DFT results

Q: What does r²SCAN give for Cu2 S2 Si1 Te2 Zn1 in No. 5?
A: The strongest Raman line is 247 cm-1, the strongest Raman line percent of area is 31, the strongest Raman line efficiency is 5100 ×10⁻⁹ per cm per sr, the total Raman efficiency is 17000 ×10⁻⁹ per cm per sr and the mean electronic permittivity is 8.79.

Task: estimate the HSE06+SOC result for electrons in K2CuCl3 in Pnma.
Answer: Seebeck coefficient at 900 K (doping 1e+18 per cm³) -531 μV/K, Seebeck coefficient at 900 K (doping 1e+19 per cm³) -335 μV/K and Seebeck coefficient at 900 K (doping 1e+20 per cm³) -154 μV/K

Task: estimate the HSE result for O7 Pd2 Sc2 in No. 227.
Answer: electronic permittivity 7.21, refractive index 2.68, birefringence 0.000, reflectance below the gap 0.209 and electronic polarisability 19.0 Å³ per formula unit

Q: What does r2SCAN+U and HSE06 give for C1 Co1 O3 in No. 167?
A: The static permittivity is 7.4.

Task: estimate the r²SCAN result for K3 O6 Sb2 Sc1 in No. 164.
Answer: rms displacement at 298 K (O, c) 0.123 Å and rms displacement at 298 K (O, perpendicular to c) 0.109 Å

Q: What does r²SCAN give for YbTaO4 in P2/c?
A: The mean on site force constant (Yb) is 218 N/m, the mean on site force constant (Ta) is 576 N/m and the mean on site force constant (O) is 234 N/m.

Task: estimate the r²SCAN result for Y2WO6 in P42/mnm.
Answer: mean phonon frequency (Y) 181 cm-1, mean phonon frequency (W) 188 cm-1 and mean phonon frequency (O) 428 cm-1

Task: estimate the r²SCAN result for Cl1 O4 Sb3 in No. 13 (at 300 K).
Answer: median speed (heat carriers along the worst direction) 1.3 km/s and median lifetime (heat carriers along the worst direction) 7.2 ps

Task: estimate the r²SCAN result for Na2Si2O5 in P21/c.
Answer: rms displacement along one axis at 0 K (Na) 0.065 Å, rms displacement along one axis at 0 K (Si) 0.043 Å and rms displacement along one axis at 0 K (O) 0.059 Å

Task: estimate the r²SCAN result for SrBr₂·H₂O in No. 62.
Answer: highest phonon frequency 3698 cm-1, highest longitudinal phonon frequency at gamma 3698 cm-1, mean phonon frequency 654 cm-1, Debye temperature of the mean phonon frequency 1254 K, widest phonon gap 2007 cm-1 and zero point energy 121.6 meV/atom

Q: What does HSE06+SOC give for As2 Ga1 K2 Na1 in No. 72?
A: The undoped Seebeck coefficient (900 K) is -804 μV/K.

Q: What does r2SCAN and r2SCAN+rVV10 give for K1 S3 in No. 14?
A: The static permittivity is 6.5.